Task: estimate the optB86b-vdW on r2SCAN geometries result for Ti migration by the interstitial mechanism in TaSi2 in P6222 (remark: not checked against measurements).
Answer: migration barrier Em (∥ [001]) 0.54 eV, migration barrier in all three dimensions 0.54 eV and formation energy of the highest transition state for Ti migration, referenced to bulk Ti 4.91 eV